Simulation summary

Hg4TeSe3 (P-43m)
functional: DFT (PBEsol)
energy of formation: -0.18 eV/atom

monoclinic TlCu₇O₄ (P2/m, No. 10)
functional: MACE-MPA-0+D3(BJ) (machine-learned potential)
energy of formation: -0.41 eV/atom

monoclinic K₂Hg₃Ge₂S₈ (C2, No. 5)
functional: r2SCAN+D3(BJ)
energy of formation: -0.71 eV/atom

monoclinic Zr₂CN (Pm, No. 6)
functional: r2SCAN meta-GGA
energy of formation: -1.40 eV/atom

AgSe (C2/c)
functional: PET-OMAD-S (machine-learned potential)
remark: doubtful: it relaxed to a cell whose proportions differ from the given one's by over 8%
energy of formation: -0.02 eV/atom

trigonal NbTa₂ReSe₈ (P3m1, No. 156)
functional: DFT-LDA
remark: doubtful: it includes the strain energy of another functional's geometry
energy of formation: -0.67 eV/atom

monoclinic In₃Cu₅O₄ (C2/m, No. 12)
functional: PW91
remark: doubtful: it includes the strain energy of another functional's geometry
energy of formation: -0.46 eV/atom

tetragonal HfSe₂ (hafnium(IV) selenide) (P4₂/nmc, No. 137)
functional: PET-OMAD-S (machine-learned potential)
energy of formation: -1.01 eV/atom